DFT results

r²SCAN predicts that the Ga2 Mg1 Ni2 Y1(10-10) surface [P-3m1] (7.2-Å-thick slab) has a DOS within ~0.2 eV of E_F of 0.515 states/eV per atom.

TASK predicts that Ba3 S5 Si1 [P-43m] (remark: doubtful) has a m_h* (harmonic average over directions) of 1.054 m0.

r2SCAN+D3(BJ) predicts that Bi substituting for Se (site 2 of 2) in InSbSe [Cm] (1 in 12) has a ΔE_sub of 2.17 eV.

rVV10 predicts that a sheet of Ti2SiAsTe2 [P-4m2] (1 layer) has a DOS within ~0.2 eV of E_F of 0.364 states/eV per atom.

AM05 predicts that Se substituting for P in CdGePAs [Cc] (1 in 8) (remark: doubtful: it includes the strain energy of another functional's geometry) has a ΔE_sub of 0.13 eV.

PET-OMAD-S (machine-learned potential) predicts that ordered Na₀.₇₅Li₀.₂₅HSe [P2] has a polycrystalline shear modulus in the Voigt-Reuss-Hill approximation of 2.80 GPa, a Young's modulus E in the Hill approximation of 7.82 GPa, a maximum phonon frequency at Γ (simulation cell) of 2260 1/cm, a Poisson's ratio (Hill) of 0.398, a v_L (polycrystal) of 2.606 km s⁻¹ and a polycrystalline shear wave velocity of 1.073 km s⁻¹.

r²SCAN predicts that the Co2 Fe5 Ni1 Pt2(110) surface [P4mm] (3.8-Å-thick slab) has a net spin moment of 2.12 Bohr magnetons per atom.

HSE06+D3 predicts that a nanosheet of Ga2 I6 Sn1 [R3] (layer count 1) has a mean nearest-neighbour distance of 2.636 Å, a thickness t measured between outermost atomic centres of 4.268 Å and an a-axis lattice constant of 7.497 Å.

HSEsol predicts that a substitutional Al impurity at the Ge site (Al_Ge) (site 1 of 3) in ordered SrSi₀.₂₅Ge₀.₇₅ [Pmm2] (substitution level 1/12) has a DOS within ~0.4 eV of E_F of 0.252 states/eV per atom.

r²SCAN predicts that a substitutional Pd impurity at the Au site (Pd_Au) (next to 2 Au and 8 Cu) in Al1 Au5 Cu4 [P4/mmm] (substitution level 1/20) has an a-axis lattice constant of 3.186 Å, a unit-cell parameter c of 14.50 Å, a ⟨d_NN⟩ (dopant site, 10-fold coordination) of 2.682 Å and a per-atom volume change ΔV/V_0 of -0.482 %.

SCAN+rVV10 predicts that Mo substituting for Cd in Cd2GeAs4 [Pnma] (1 in 8) has a net magnetic moment of the simulation cell (spin only) of 1.999 μ_B and a maximum spin magnetic moment on a single atom of 1.633 μ_B.

HSE12s predicts that Ni2 Sb2 Sm1 [P4/nmm] (remark: not the ground state) has a DOS within ~0.2 eV of E_F of 0.363 states/eV per atom, a spin polarisation of the electronic states near the Fermi level of -7.07 % and a maximum spin magnetic moment on a single atom of 5.909 μ_B.

SevenNet-0 (machine-learned potential) predicts that YPd2Sb [P63/mmc] has a lowest zone-centre optic mode frequency (negative when imaginary) of 50.52 1/cm.

HSE03+SOC gives the Al1 Au1(101) surface [I4/mcm] (10.5-Å-thick slab) a DOS within ~0.2 eV of E_F of 0.303 states/eV per atom.

r2SCAN+D3(BJ)-ATM predicts that the Cd2 O1 Se1(100) surface [Cmc2₁] (5.6-Å-thick slab) (remark: doubtful: it includes the strain energy of another functional's geometry) has a surface energy γ of 0.75 J/m2.

HSE gives Ge1 Ir1 Sr2 [Amm2] a DOS within ~0.2 eV of E_F of 0.397 states/eV per atom and an average Fermi velocity of 5.757 10⁵ m/s.

DD-RSH-CAM predicts that a neutral La interstitial (Laᵢ) in Br6 La1 Na1 Sr1 [P3] (27-atom simulation cell) has a calculated largest energy gap near the Fermi level of 4.207 eV, a net magnetic moment of the simulation cell (spin only) of 3 μ_B and a maximum spin magnetic moment on a single atom of 0.700 μ_B.

GGA-PBEsol predicts that a substitutional Zn impurity at the Pd site (Zn_Pd) in Au4 Ca1 Pd2 [I4/mmm] (substitution level 1/8) has a DOS within ~0.4 eV of E_F of 0.323 states/eV per atom.

GAM predicts that the Au2 Rh1 Zn3(110) surface [P4/mmm] (8.6-Å-thick slab) has a WF of 4.54 eV.

DFT-LDA predicts that the (100) surface of CaMgIn [P4/nmm] (13.3 Å film) (remark: doubtful: it includes the strain energy of another functional's geometry) has a surface energy γ of 0.82 J/m2.

r²SCAN predicts that a neutral vanadium vacancy defect (Va_V) in F12 Ni1 V2 [P-1] (45-atom supercell, elemental reference states) (remark: doubtful: it includes the strain energy of another functional's geometry) has a ΔE_f of 19.19 eV.

MS2 gives ordered In₀.₂₅Al₀.₂₅Ga₀.₅P₀.₅Sb₀.₅ [P1] (remark: doubtful: it includes the strain energy of another functional's geometry) a ΔE_f of -0.27 eV atom⁻¹.

r²SCAN gives Cd1 Hg1 Se4 Si1 [I-4] a mean atomic volume of 26.5 Å³/atom.

r²SCAN predicts that Au3 Er2 Ru1 Sn2 [P-4m2] has a ΔE_f of -0.53 eV atom⁻¹.

r²SCAN predicts that a neutral Cu vacancy (6-fold site) in MgCu5 [F-43m] (48-atom cell) has a DOS within ~0.4 eV of E_F of 0.341 states/eV per atom.

GGA-PBEsol predicts that the (001) surface of Pd5AuAl6 [P2/m] (6.5 Å film) has a DOS within ~0.2 eV of E_F of 0.444 states/eV per atom.

HSE predicts that the Ni1 Pt1(11-20) surface [P3m1] (5.3-Å-thick slab) has a DOS within ~0.2 eV of E_F of 0.231 states/eV per atom, a spin polarisation of the electronic states near the Fermi level of -2.28 % and a maximum spin magnetic moment on a single atom of 1.470 μ_B.

HSE gives ZnGaNO [Pmc21] a calculated minimum direct energy gap of 2.668 eV.

HSE gives the Al3 Co2 Nb1(110) surface [P4/mmm] (4.0-Å-thick slab) a calculated band gap E_g of 0.00 eV.

SOGGA gives a neutral Nb vacancy defect (Vac_Nb) in F6 Nb1 Zn1 [R-3] (32-atom supercell, elemental reference states) (remark: doubtful: it includes the strain energy of another functional's geometry) a ΔE_f of 6.58 eV.

r²SCAN gives the (11-20) surface of Sr2Ag2PBi [P3m1] (9.3 Å film) an EA of 3.02 eV.

HISS predicts that Fe8 Si1 [I4/mmm] has a net spin moment of 2.45 Bohr magnetons per atom.